{"compound": "Y₃N₂", "space_group": "R3̄m, #166", "method": "r2SCAN+rVV10", "K0 [GPa]": 103}